Task: estimate the PET-OMAD-S (machine-learned potential) result for As2 Hf1 Ti2 Zr1 (space group Cmcm, #63).
Answer: bulk modulus 131 GPa